DFT results

At the r²SCAN+rVV10 level, a gain peak (mostly the Si-H stretch of SiH bonded to three Si) in the infrared difference spectrum (after less before, reacting groups only, field normal to the surface, 20 cm-1 line width) of the step SiH4(g) → SiH3* + H* (at two neighbouring top atoms (bare Si and bare Si)) on otherwise H-saturated Si(111) surface (1.2 nm² cell) (remark: not checked against measurements; this method's intensities are noisy on Si and Ge, and weak ones by twofold or more; the product may have lower forms) shows an increase in IIR per cell, reported as one line of the same peak amplitude of 10 km/mol.